Computed values

| compound | case | theory | remark | Bader atomic charge of the As atom taking part in the reaction, at the transition state [e] |
|---|---|---|---|---|
| OH-terminated amorphous Al2O3 (7.2 OH nm⁻²) | reaction O-H* + AsH3 → O-AsH2* + H2 (with that O pulled off the surface in the product's settled form, so that the unit has no bond to the surface), supercell area of 1.11 nm² | r2SCAN+rVV10 | one patch of a glass that a learned potential made; the slab has a lower form | 1.10 |